Calculated properties

| Formula | System | Method | Result |
|---|---|---|---|
| gaseous AlCl(NEt2) | name: chloro(diethylamido)aluminium | ωB97M-V//ωB97X-D3(BJ) | Al 3s component of the MO hosting the attached electron after geometry relaxation of the anion 49 %; Al 3p component of the MO hosting the attached electron after geometry relaxation of the anion 28 %; Cl 3p component of the MO hosting the attached electron after geometry relaxation of the anion 9 %; weight of the relaxed anion's excess-electron orbital outside the span of the occupied free-atom shells 5 %; rms radius of the added electron's orbital at the anion equilibrium geometry 2.0 Å |
| gaseous AlMe(OMe) | name: methoxo(methyl)aluminium | ωB97M-V//ωB97X-D3(BJ) | Al 3s component of the MO hosting the attached electron after geometry relaxation of the anion 38 %; Al 3p component of the MO hosting the attached electron after geometry relaxation of the anion 30 %; C 2p component of the MO hosting the attached electron after geometry relaxation of the anion 11 %; O 2p component of the MO hosting the attached electron after geometry relaxation of the anion 5 %; weight of the relaxed anion's excess-electron orbital outside the span of the occupied free-atom shells 9 %; rms radius of the added electron's orbital at the anion equilibrium geometry 2.2 Å |
| gaseous AlCl2(SMe) | name: dichloro(methanethiolato)aluminium | ωB97M-V//ωB97X-D3(BJ) | Al 3s component of the MO hosting the attached electron after geometry relaxation of the anion 33 %; Al 3p component of the MO hosting the attached electron after geometry relaxation of the anion 29 %; Cl 3p component of the MO hosting the attached electron after geometry relaxation of the anion 14 %; S 3p component of the MO hosting the attached electron after geometry relaxation of the anion 12 %; weight of the relaxed anion's excess-electron orbital outside the span of the occupied free-atom shells 10 %; rms radius of the added electron's orbital at the anion equilibrium geometry 2.1 Å |
| gaseous AlMe(NHMe) | name: methyl(methylamido)aluminium | ωB97M-V//ωB97X-D3(BJ) | Al 3s component of the MO hosting the attached electron after geometry relaxation of the anion 38 %; Al 3p component of the MO hosting the attached electron after geometry relaxation of the anion 34 %; C 2p component of the MO hosting the attached electron after geometry relaxation of the anion 9 %; H 1s component of the MO hosting the attached electron after geometry relaxation of the anion 5 %; weight of the relaxed anion's excess-electron orbital outside the span of the occupied free-atom shells 9 %; rms radius of the added electron's orbital at the anion equilibrium geometry 2.2 Å |
| gaseous AlCl(OSiMe3) | name: chloro(trimethylsiloxo)aluminium | ωB97M-V//ωB97X-D3(BJ) | Al 3s component of the MO hosting the attached electron after geometry relaxation of the anion 53 %; Al 3p component of the MO hosting the attached electron after geometry relaxation of the anion 23 %; Cl 3p component of the MO hosting the attached electron after geometry relaxation of the anion 12 %; weight of the relaxed anion's excess-electron orbital outside the span of the occupied free-atom shells 4 %; rms radius of the added electron's orbital at the anion equilibrium geometry 2.0 Å |
| gaseous Al(CF3)Cl | name: chloro(trifluoromethyl)aluminium | ωB97M-V//ωB97X-D3(BJ) | Al 3s component of the MO hosting the attached electron after geometry relaxation of the anion 46 %; Al 3p component of the MO hosting the attached electron after geometry relaxation of the anion 27 %; Cl 3p component of the MO hosting the attached electron after geometry relaxation of the anion 9 %; C 2s component of the MO hosting the attached electron after geometry relaxation of the anion 4 %; C 2p component of the MO hosting the attached electron after geometry relaxation of the anion 4 %; weight of the relaxed anion's excess-electron orbital outside the span of the occupied free-atom shells 5 % |
| gaseous AlCl2(NMe3) | name: dichloro(trimethylamine)aluminium | ωB97M-V//ωB97X-D3(BJ) | Al 3s component of the MO hosting the attached electron after geometry relaxation of the anion 49 %; Al 3p component of the MO hosting the attached electron after geometry relaxation of the anion 23 %; Cl 3p component of the MO hosting the attached electron after geometry relaxation of the anion 18 %; weight of the relaxed anion's excess-electron orbital outside the span of the occupied free-atom shells 5 %; rms radius of the added electron's orbital at the anion equilibrium geometry 2.1 Å |
| gaseous AlMe(OEt) | name: ethoxo(methyl)aluminium | ωB97M-V//ωB97X-D3(BJ) | Al 3s component of the MO hosting the attached electron after geometry relaxation of the anion 38 %; Al 3p component of the MO hosting the attached electron after geometry relaxation of the anion 31 %; C 2p component of the MO hosting the attached electron after geometry relaxation of the anion 11 %; O 2p component of the MO hosting the attached electron after geometry relaxation of the anion 5 %; weight of the relaxed anion's excess-electron orbital outside the span of the occupied free-atom shells 9 %; rms radius of the added electron's orbital at the anion equilibrium geometry 2.2 Å |
| gaseous AlMe(OH) | name: hydroxo(methyl)aluminium | ωB97M-V//ωB97X-D3(BJ) | Al 3s component of the MO hosting the attached electron after geometry relaxation of the anion 38 %; Al 3p component of the MO hosting the attached electron after geometry relaxation of the anion 29 %; C 2p component of the MO hosting the attached electron after geometry relaxation of the anion 9 %; O 2p component of the MO hosting the attached electron after geometry relaxation of the anion 6 %; weight of the relaxed anion's excess-electron orbital outside the span of the occupied free-atom shells 11 %; rms radius of the added electron's orbital at the anion equilibrium geometry 2.2 Å |
| gaseous AlCl2(OH) | name: dichloro(hydroxo)aluminium | ωB97M-V//ωB97X-D3(BJ) | Al 3s component of the MO hosting the attached electron after geometry relaxation of the anion 38 %; Al 3p component of the MO hosting the attached electron after geometry relaxation of the anion 28 %; Cl 3p component of the MO hosting the attached electron after geometry relaxation of the anion 16 %; O 2p component of the MO hosting the attached electron after geometry relaxation of the anion 5 %; weight of the relaxed anion's excess-electron orbital outside the span of the occupied free-atom shells 11 %; rms radius of the added electron's orbital at the anion equilibrium geometry 2.0 Å |